First-principles data

At the GGA-PBE level, defect chalcopyrite zinc indium selenide shows an energy of formation of -0.6 eV/atom. At the GGA-PBEsol level, IrCu3 [Cmmm] (on the lattice of CoCu3) shows a mean distance to the nearest neighbour of 2.452 Å and a mean distance from the Ir site to its 12 nearest neighbours of 2.507 Å. At the r²SCAN level, a nanosheet of Cd2SSe shows a lowest optical phonon at the zone centre (negative if imaginary) of 54.95 cm⁻¹. According to GGA-PBEsol, Li2MnF6 [P-31c] has an energy of formation of -2.7 eV/atom. According to r²SCAN, ZrWO5 [No. 107] has a volume of 20 Å³/atom. According to PET-OMat-S (machine-learned potential), GdO2 [No. 225] (pressurized to 4 GPa) has a volume of 13 Å³/atom. According to GGA-PBE, HfZr2Ni3Al3 [No. 38] has a density of states within about 0.2 eV of the Fermi level of 0.506 states/eV per atom. According to GGA-PBEsol, Pb2SnTiO6 [No. 123] has a lattice constant a of 4.006 Å, a lattice constant c of 7.962 Å, a density of 8.800 g/cm³ and a mean distance to the nearest neighbour of 2.132 Å. According to GGA-PBEsol, ZrNbSiGe [No. 47] has an energy of formation of -0.5 eV/atom. According to EAM (force field), Fe2PtNi [No. 65] ((010) biaxial strain, ε = -1.5%) has an energy relative to the unstrained cell of 1.926 meV/atom and a mean in-plane stress, positive in tension of -1.889 GPa. According to r²SCAN, CdZn3S2Se2 [No. 160] ((11-20) biaxial strain, ε = +2.4%) has an energy relative to the unstrained cell of 9.653 meV/atom and a mean in-plane stress, positive in tension of 2.819 GPa. At the GGA-PBEsol level, rocksalt scandium antimonide shows a density of states within about 0.2 eV of the Fermi level of 0.178 states/eV per atom, a mean Fermi velocity of 6.811 10⁵ m/s, a shear modulus (Hill average) of 38.63 GPa, a Young's modulus (Hill average) of 98.81 GPa, an elastic constant C11 of 172.9 GPa and an elastic constant C12 of 25.32 GPa.